{"compound": "amorphous SiO2 with 4.1 OH/nm²", "system": "reaction [C2H3O2]* + Mo(MeCp)(CO)2(NO) → [C2H3O2]Mo(MeCp)(CO)(NO)* + CO (Mo(MeCp)(CO)2(NO) = dicarbonyl(methylcyclopentadienyl)(nitrosyl)molybdenum) at a full inhibitor layer of acetic acid (bound by AcOH + OH* → C2H3O2* + H2O; 3.4 per nm²), less one molecule per cell,, 1.45 nm² supercell, gas pressure 10 Pa", "method": "transition-state theory on optB88-vdW//r²SCAN+rVV10", "remark": "not checked against measurements; from a constrained structure, not a true saddle; one patch of a glass that a learned potential made; the slab has a lower form; with estimated vibrations", "Arrhenius activation energy of the reaction from the adsorbed state (250 °C) [eV]": 1.51, "log10 of the rate constant of the reaction from the adsorbed state in s⁻¹ (250 °C)": -2.0, "log10 of the reverse rate constant in s⁻¹ (250 °C)": 12.6, "log10 of the reaction probability per collision (250 °C)": -11.9}
{"compound": "amorphous HfO2 with 6.7 OH per nm² after the reaction O-H* + Ru(C6H6)(chd) → O-Ru(C6H6)(chd·H)*", "system": "reaction Ru(C6H6)(chd·H)* + H2 → RuH(C6H6)* + chd·H2, 1.19 nm² supercell, gas pressure 10 Pa", "method": "transition-state theory on rev-vdW-DF2//r²SCAN+rVV10", "remark": "not checked against measurements; a lower path may exist; one patch of a glass that a learned potential made; other bonds change too", "Arrhenius activation energy of the reaction from the adsorbed state (250 °C) [eV]": 0.82, "log10 of the rate constant of the reaction from the adsorbed state in s⁻¹ (250 °C)": 3.3, "log10 of the reverse rate constant in s⁻¹ (250 °C)": 10.3, "log10 of the reaction probability per collision (250 °C)": -9.1}
{"compound": "clean (110) facet of W", "system": "reaction MoO2(acac)2 → C10H13MoO6* + H* (by C-H scission; MoO2(acac)2 = bis(acetylacetonato)dioxomolybdenum) at a full inhibitor layer of acetylacetone (enol) (bound by Hacac → C5H7O2* + ½ H2; 2.7 per nm²), less one molecule per cell,, 1.48 nm² supercell, gas pressure 10 Pa", "method": "transition-state theory on rev-vdW-DF2//r²SCAN+rVV10", "remark": "not checked against measurements; with estimated vibrations", "Arrhenius activation energy of the reaction from the adsorbed state (250 °C) [eV]": 0.49, "log10 of the rate constant of the reaction from the adsorbed state in s⁻¹ (250 °C)": 8.4, "log10 of the reverse rate constant in s⁻¹ (250 °C)": 8.4, "log10 of the reaction probability per collision (250 °C)": 0.0}